Calculated properties

DD-PBE0 on HSE06 geometries predicts that the hydrogen–fluorine complex (H_i–F_i) in c-In2O3 (charge +1, spin 1/2, about C1 symmetry, nucleus: In with 6 O at 2.09 to 2.24 Å, 2.24 Å from the atom with the most spin) (remark: the defect's images may have set the spin's place) has a ¹¹⁵In nuclear quadrupole coupling constant of 204 MHz and a Voronoi spin population of the atom of -0.008 electrons.
DD-PBE0 on HSE06 geometries predicts that sulfur at the oxygen position in InGaZnO4 (P2/m) (Ga and Zn ordered in rows, charge +3, spin 1/2, on the O site with 3 In and 1 Zn at a mean 2.12 Å, about C1 symmetry, nucleus: In with 6 O at 2.13 to 2.23 Å, 3.42 Å from the atom with the most spin) (remark: this charge is never the stable one) has a ¹¹⁵In nuclear quadrupole coupling constant of 165 MHz and a Voronoi spin population of the atom of -0.003 electrons.